{"formula": "unsupported 8-cation-layer ZrO2 (-101) slab cleaved from the monoclinic P21/c phase", "case": "35 Å² surface cell, 3 HCl added to each of the top and bottom faces", "xc": "r2SCAN+rVV10", "remark": "not checked against measurements", "surface energy (mean of both faces, relative to the crystal and free HCl at 0 K) [J/m2]": -0.34, "energy relative to the bulk monoclinic (P21/c) phase and free HCl at 0 K [meV per cation]": -93.5, "energy change from the bare film (per HCl taken up, negative if favorable) [eV]": -1.467}
{"formula": "polar o-phase (Pca21) HfO2 (100) film with 6 layers of metal ions and vacuum on both sides", "case": "polar axis along c, 2 H2O adsorbed on each surface per 25 Å² cell", "xc": "r2SCAN+rVV10", "remark": "this method missed its lab check", "surface energy (mean of both faces, relative to the crystal and free H2O at 0 K) [J/m2]": -0.05, "energy change from the bare film (per H2O taken up, negative if favorable) [eV]": -1.606}